C₂H₄ on Al/Cu-terminated η2-CuAl(001) (axis setting b < c < a)
functional: rev-vdW-DF2
shortest bond from adsorbate C to surface Al: 2.02 Å
C-H bond length within the adsorbate: 1.11 Å
C-C bond length within the adsorbate: 1.53 Å

Al(C₂H₅)₃ on Al-terminated γ-TiAl(110) with 7.3 Br nm⁻² preadsorbed, in-plane cell area 1.37 nm²
functional: rev-vdW-DF2
remark: the surface itself rearranges; the layer has a lower arrangement that the search missed; may include a further rebuilding of the surface
shortest bond from adsorbate C to surface Al: 2.06 Å
longest Al-C bond length within the adsorbate: 2.36 Å
longest C-C bond length within the adsorbate: 1.54 Å

Al(CH₃)₃ on RuAl(100) with Al termination and an F precoverage of 13.0 per nm², in-plane cell area 1.07 nm²
functional: rev-vdW-DF2
remark: the surface itself rearranges; the layer rearranges into a higher form than its reference, and a lower one may exist
shortest bond from adsorbate C to surface Al: 2.05 Å
longest Al-C bond length within the adsorbate: 2.52 Å

CH₂CHNH₂ adsorbed on the Al-terminated NiAl(100) surface
functional: rev-vdW-DF2
shortest bond from adsorbate C to surface Al: 2.04 Å
shortest bond from adsorbate N to surface Al: 2.03 Å
longest C-H bond length within the adsorbate: 1.11 Å
C-C bond length within the adsorbate: 1.54 Å
C-N bond length within the adsorbate: 1.53 Å
N-H bond length within the adsorbate: 1.03 Å